Task: estimate the HISS result for a substitutional As impurity at the O site (AsO) (site 3 of 4) in monoclinic Bi2GeO5 (Cm, No. 8) (site fraction 1/20) (remark: doubtful).
Answer: computed widest gap near the Fermi level 1.314 eV
Experimentally, Bi2GeO5 (orthorhombic, Cmc21) has an optical gap of 3.35 eV (powder, nanostructure, from absorption edge near 370 nm, nanosheet microflowers, UV-vis diffuse reflectance).

Task: estimate the r2SCAN+rVV10 result for Ge substituting for As in Ba2ScAsO6 (Fm-3m) (1 in 4).
Answer: substitution energy 0.42 eV

Task: estimate the r2SCAN meta-GGA result for a (11-20) thin film of magnesium platinum gallium germanide (Mg4Pt2GaGe) (around 11 Å in thickness, indices relative to the ordered structure's axes, outermost Mg exchanged for Cd).
Answer: work function 4.45 eV

Task: estimate the MACE-MPA-0 (machine-learned potential) result for a (100)-oriented surface of orthorhombic lanthanum nickel gallium silicide (La2NiGaSi2) (Imm2, No. 44) (t_film = 8.3 Å).
Answer: surface energy 1.12 J/m2

Q: What does HSE06 hybrid DFT give for a substitutional Zn impurity at the Ga site (ZnGa) in monoclinic indium gallium telluride (InGaTe3) (P2_1/c, No. 14) (site fraction 1/8)?
A: The computed widest gap near the Fermi level is 1.292 eV and the computed gap between filled and empty levels is 0.000 eV.

Q: What does rVV10 give for a sheet of InGaSe3 (P21/m) (1 layer)?
A: The energy of formation is -0.32 eV/atom.

Q: What does r2SCAN meta-GGA give for Co2Pt (I41/amd)?
A: The net moment is 1.42 μB/atom.

Q: What does DFT (PBEsol) give for rock-salt CdTe (Fm-3m, No. 225)?
A: The density of states within about 0.4 eV of the Fermi level is 0.492 states/eV per atom, the shear modulus (Hill average) is 21.96 GPa, the Young's modulus (Hill average) is 58.38 GPa, the elastic constant C11 is 106.4 GPa, the elastic constant C12 is 32.16 GPa and the elastic constant C44 is 15.24 GPa.
Experimentally, CdTe (F-43m) has a shear modulus of 14.2 GPa. Experimentally, CdTe (zincblende, F-43m) has a Young's modulus of 37 GPa.